the surface reaction NH<sub>2</sub>NH_ads → NHNH_ads + H_ads on single-crystal Ru(0001) was studied in r²SCAN+rVV10//rev-vdW-DF2 (remark: the same calculation in rev-vdW-DF2 missed its lab check), where its activation energy from the adsorbed reactant equals 1.34 eV.
The initial uptake of bis(ethylcyclopentadienyl)ruthenium after the inhibitor acetylacetone (enol) (100 Pa; a full layer wherever it stays) on bare ruthenium(0001) versus amorphous HfO<sub>2</sub>, OH coverage 6.7 nm⁻² (p<sub>precursor</sub> = 10 Pa) was studied in transition-state theory on rev-vdW-DF2//r²SCAN+rVV10 (no better than guessing on published processes) (remark: this method missed its lab check on sticking probabilities; first steps on ideal surfaces, not a film's selectivity; one patch of a glass that a learned potential made; this approach missed its lab check on selectivity; uptake on HfO2 is rough; uptake on Ru(0001) is rough), where its log10 uptake rate on Ru(0001) minus log10 uptake rate on HfO<sub>2</sub> at 150 °C equals 42.3 and its log10 uptake rate on Ru(0001) minus log10 uptake rate on HfO<sub>2</sub> at 250 °C equals 34.3.
SiH3(NMe2) adsorbed on bare W(110) (coverage 0.88 per nm², intact) was studied in RPA@PBEsol//r²SCAN+rVV10 (remark: not checked against measurements; the RPA's k-mesh may be too coarse), where its energy of adsorption, negative when adsorption is favorable equals -3.18 eV.
Within B2GP-PLYP-D3(BJ)//ωB97X-D3(BJ), gaseous AlMe2(SiH3) (name: dimethyl(silyl)aluminium) (remark: not checked against measurements) is found to have an ionisation energy (vertical) of 9.11 eV, an adiabatic ionization energy of 8.24 eV, an electron affinity E(optimized neutral) − E(optimized anion) of 0.39 eV and an anion vertical electron detachment energy (VEDE) of 1.10 eV.
One impact of a neutral 6.8 eV Xe atom on bare Pt(111) (incident at 30° from the normal, on a line that passes 1.91 Å from Pt at the top and 0.58 Å from Pt at the top, slab at 0 K) was studied in r²SCAN molecular dynamics (remark: one trajectory, not a mean), where its Xe projectile depth at deepest penetration (from the topmost host atom, positive downward) equals -1.66 Å, its distance of closest approach between the projectile and any Pt atom equals 2.17 Å and its energy of the most energetic Pt recoil in the target equals 1.86 eV.
Within ωB97M-V/SMD//B3LYP-D4, the aqueous cleavage of the In-O bond of In(OH)2(H2O)-OSn(OH)3 (a cluster model of an oxide of In, Ga, Zn or Sn, such as IGZO or ITO) by F⁻ (3 additional explicit water molecules, 1 M etchant, pathway in which the metal first binds the incoming group) (remark: this method missed its lab check; the metal has fewer neighbors than in many solids, so may react far more easily than its film; the metal may hold too few waters; ωB97M-V's barriers on metals are below measured ones; forms with a further bridge, which can be much lower, were left out) is found to have a gas-phase electronic contribution to the activation free energy at 25 °C of 76.9 kJ mol⁻¹, a continuum solvation contribution to ΔG‡ at 25 °C of -32.2 kJ mol⁻¹, a zero-point component ΔE<sub>ZPE</sub> of the Gibbs activation energy at 25 °C of -9.0 kJ mol⁻¹, a thermal enthalpy component of the free energy barrier at 25 °C of 0.4 kJ mol⁻¹ and an activation entropy term −TΔS‡ at 25 °C of -1.5 kJ mol⁻¹.
Within HSE06 on r²SCAN+rVV10 geometries, a free-standing (001) slab of polar orthorhombic (Pca21) Hf<sub>0.5</sub>Zr<sub>0.5</sub>O<sub>2</sub> with 2 cation layers (1 × (F⁻ adsorbate on the positive side, substitutional F at an O site on the negative side) per 26 Å² cell, Hf and Zr occupying alternate planes, polar along c) (remark: not checked against measurements; it may have no barrier to the lower form; rough, as the bare film leaves this phase; only metastable) is found to have an energy change relative to the clean slab per surface charge pair added, with HF uptake and H<sub>2</sub>O release (negative if favourable) of -1.168 eV.
gaseous MoCl(NCMe)2 (name: bis(acetonitrile)chloromolybdenum) was studied in PBE0-D3(BJ)//ωB97X-D3(BJ), where its relative electronic energy of the quartet state (sextet = 0) equals 0.13 eV.
Within transition-state theory on r²SCAN+rVV10, the reaction MoCp2H2 → C10H11Mo* + H* (by C-H scission, with further changes of bonds; MoCp2H2 = bis(cyclopentadienyl)dihydridomolybdenum) on bare TiSi<sub>2</sub> (C54) (001) (10 Pa gas pressure, 1.57 nm² cell) (remark: this method missed its lab check on sticking probabilities; a higher saddle may lie on the way; assumes that the H is carried off; other bonds change too; the adsorbed molecule has a nearly broken bond; the slab has a lower form; with estimated vibrations) is found to have a log10(r<sub>net</sub> / s⁻¹) per site at 150 °C, competing reactions neglected of 4.2, a log10(r<sub>net</sub> / s⁻¹) per site at 250 °C, competing reactions neglected of 4.2, a log10(r<sub>net</sub> / s⁻¹) per site at 350 °C, competing reactions neglected of 4.1 and a log10(r<sub>net</sub> / s⁻¹) per site at 450 °C, competing reactions neglected of 4.1.
Within PBEsol on r²SCAN geometries, the model's 2 O atoms bonded to two Hf and one Al in the amorphous HfO2 in a stack of Ti<sub>3</sub>AlC(001)/amorphous HfO<sub>2</sub>/Ti<sub>3</sub>AlC(001) (remark: atoms' shifts narrowly missed their lab check; one small model of the interface; the stack's own moments are left out; the shift's zero is unsure by a few tenths of an eV) is found to have a mean initial-state ΔE<sub>B</sub>(O 1s) relative to the mean E<sub>B</sub> at 3–5.5 Å from the metal in amorphous HfO<sub>2</sub> of -0.42 eV, a min. initial-state O 1s BE shift vs. the mean BE in a-HfO<sub>2</sub>, 3–5.5 Å from the metal of -0.75 eV and a max. initial-state O 1s BE shift vs. the mean BE in a-HfO<sub>2</sub>, 3–5.5 Å from the metal of -0.09 eV.
Within r²SCAN+rVV10, the reaction F(g) → F(surface) on monolayer MoS<sub>2</sub> with 1.4 F per nm² adsorbed (simulation cell with a 1.40 nm² cross-section parallel to the surface) (remark: not checked against measurements) is found to have a mean energy of reaction for building up this coverage from zero of -1.80 eV.
Substitutional C on the Si site next to substitutional C on the Si site in alpha-quartz SiO<sub>2</sub> (P3<sub>2</sub>21, trigonal) (charge +1, spin 1/2, about C1 symmetry, nucleus: O with 2 Si at 1.61 Å, 2.61 Å from the atom with the most spin) was studied in r²SCAN on HSE06 geometries, where its ¹⁷O quadrupole coupling constant equals -5.01 MHz and its atomic spin population (Voronoi partitioning) equals 0.045 electrons.
Within ωB97M-V/SMD//B3LYP-D4 with no outer waters, the aqueous equilibrium [Ba(H2O)9]²⁺ + NH3 ⇌ [Ba(NH3)(H2O)8]²⁺ + H2O (remark: this method missed its lab check; the method's mean absolute error on like measurements is 8.1 log units) is found to have a base-10 logarithm of the binding constant K at 25 °C of -1.2 and a ΔG° of reaction at 25 °C of 6.9 kJ mol⁻¹.
Within transition-state theory with Eckart tunneling on PW6B95-D3(BJ)//ωB97X-D3(BJ), the gas-phase reaction Ru(C2H5)Cp(CO) + Si(OH)(CH3)(OSiH3)2 → RuH(OSi(CH3)(OSiH3)2)(C2H5)Cp(CO) (second reactant: a molecular model of a silanol beside a methyl; surface modeled: a low-k organosilicate) (remark: not checked against measurements) is found to have a common logarithm of the high-pressure limiting rate coefficient in cm³ molecule⁻¹ s⁻¹ at 100 °C of -28.1, a common logarithm of the high-pressure limiting rate coefficient in cm³ molecule⁻¹ s⁻¹ at 200 °C of -25.8, a common logarithm of the high-pressure limiting rate coefficient in cm³ molecule⁻¹ s⁻¹ at 300 °C of -24.3 and a common logarithm of the high-pressure limiting rate coefficient in cm³ molecule⁻¹ s⁻¹ at 400 °C of -23.2.
Within B2GP-PLYP-D3(BJ)//ωB97X-D3(BJ), dissociative attachment (e + CoF → Co + F⁻, gas phase) (remark: not checked against measurements; a ground state's spin is unsure) is found to have a thermochemical threshold at 0 K of 0.91 eV.
Within ωB97M-V/SMD//B3LYP-D4 with no outer waters and a literature proton hydration energy, the aqueous-phase deprotonation [Hg(H<sub>2</sub>O)<sub>6</sub>]²⁺ → [Hg(OH)(H<sub>2</sub>O)<sub>2</sub>]⁺ + H⁺ + 3 H<sub>2</sub>O (remark: this method missed its lab check; the method's mean absolute error on like measurements is 4.1 log units) is found to have a pK_a at 25 °C of -1.0 and a ΔG° of reaction at 25 °C of -5.9 kJ mol⁻¹.